Calculated properties

- CoVO3F [P21/m, #11]: HSE06 hybrid DFT HSE06 band gap 3.15 eV
- MnCo3N [Pm-3m]: r2SCAN meta-GGA magnetic moment per atom 1.69 Bohr magnetons per atom
- (H3O)VBr3 [P63, #173]: r2SCAN+U volume per atom 19.1 A^3/atom
- MgHfN2 [R-3m, #166]: DD-r2SCANH with spin-orbit coupling minimum direct energy gap less the fundamental gap with the dielectric-dependent hybrid DD-r²SCANH 1.21 eV
- CsTlCa2F6 [Fm-3m, #225]: HSE06 hybrid DFT formation energy -3.35 eV per atom
- La3CoSb4Te2 [P21/m, #11]: r2SCAN meta-GGA volume per atom 28.9 A^3/atom
- ordered LiIn0.5Ga0.5S2 [Pc, #7]: r2SCAN+rVV10 magnetic moment per atom 0.00 Bohr magnetons per atom
- Tl3OBr [P63/mmc, #194]: HSE06 hybrid DFT calculated energy band gap 1.84 eV
- ScSbO3 [P63mc, #186]: r2SCAN+D4 formation energy -2.54 eV per atom
- BiCuF6 [R-3, #148]: r2SCAN meta-GGA magnetic moment per atom 0.00 Bohr magnetons per atom
- SrMg2As2 [P-3m1, #164]: HSE06 hybrid DFT calculated energy band gap 1.95 eV
- RbLiBeF4 [P63, #173]: r2SCAN meta-GGA mass density 2.93 g cm⁻³, energy relative to competing phases -5 meV per atom, cohesive energy of the solid 4.71 eV per atom